DFT results

HSE06 hybrid DFT gives Ni6AgAl2 (Fmmm, no. 69) (in the Pd6AgAl2 lattice) a density of states within about 0.2 eV of the Fermi energy of 0.492 states/eV per atom.
HISS predicts that V2Ni2Au (P4/mbm, no. 127) has a density of states within about 0.2 eV of the Fermi energy of 0.585 states/eV per atom.
TM predicts that AlIn2N2P (P3m1) has a density of states within about 0.2 eV of the Fermi energy of 0.106 states/eV per atom.
HSEsol gives Ti2Ir3CuSi4 (P-4m2) a density of states within about 0.2 eV of the Fermi energy of 0.426 states/eV per atom.
DFT-LDA gives TiTe3 (P4/mmm, no. 123) a density of states within about 0.2 eV of the Fermi energy of 1.123 states/eV per atom, a spin polarisation near the Fermi level of 55.27 % and a highest spin moment of any atom of 1.191 Bohr magnetons.
DFT-LDA gives SnV2S5Te (P3m1) (+1.5% biaxial strain in the (0001) plane, other dimensions held) a density of states within about 0.2 eV of the Fermi energy of 0.626 states/eV per atom, a spin polarisation near the Fermi level of -37.84 % and a highest spin moment of any atom of 0.524 Bohr magnetons.
GGA-PBEsol predicts that Hf2InC MAX phase (P6_3/mmc, no. 194) (ε_[1-100] = -3%, uniaxial) has a density of states within about 0.2 eV of the Fermi energy of 0.251 states/eV per atom, a total energy per atom referenced to zero strain of 13.74 meV per atom and an axial stress under uniaxial loading (tensile positive) of -8.559 GPa.
vdW-DF3-opt1 gives Au5NiBi (P4/mmm, no. 123) a density of states within about 0.2 eV of the Fermi energy of 0.518 states/eV per atom.
HSE06 hybrid DFT gives Ca2Pd4As3Sb (P-4m2, no. 115) a density of states within about 0.2 eV of the Fermi energy of 0.406 states/eV per atom.
r²SCAN-L gives Ir2CoAl3 (P4/mmm, no. 123) a density of states within about 0.2 eV of the Fermi energy of 0.197 states/eV per atom, a spin polarisation near the Fermi level of 40.22 % and a highest spin moment of any atom of 0.574 Bohr magnetons.
DFT-LDA gives TiNb2CoCu6 (P4mm) a density of states within about 0.2 eV of the Fermi energy of 0.755 states/eV per atom.
r2SCAN meta-GGA predicts that Ag2CuIn2 (I4mm, no. 107) has a density of states within about 0.2 eV of the Fermi energy of 0.270 states/eV per atom.
WC predicts that AuCu3 (P4/nmm, no. 129) has a density of states within about 0.2 eV of the Fermi energy of 0.309 states/eV per atom.
GGA-PBEsol gives V3Mn4Si (R-3m, no. 166) (ε_[1-100] = -2%, uniaxial) a density of states within about 0.2 eV of the Fermi energy of 0.599 states/eV per atom, a spin polarisation near the Fermi level of -38.50 %, a highest spin moment of any atom of 0.503 Bohr magnetons, a total energy per atom referenced to zero strain of 4.851 meV per atom and an axial stress under uniaxial loading (tensile positive) of -6.920 GPa.
GGA-PBEsol gives Hf2NbAl (Cmcm) (-2% uniaxial strain along [001]) a density of states within about 0.2 eV of the Fermi energy of 0.801 states/eV per atom, a total energy per atom referenced to zero strain of 3.710 meV per atom and an axial stress under uniaxial loading (tensile positive) of -3.201 GPa.
GGA-PBEsol predicts that tetragonal U3Si ((100) plane strained biaxially by +3.6%, remaining dimensions unchanged) has a density of states within about 0.2 eV of the Fermi energy of 2.413 states/eV per atom, a total energy per atom referenced to zero strain of 53.17 meV per atom and a mean in-plane stress σ∥ (positive = tensile) of 11.59 GPa.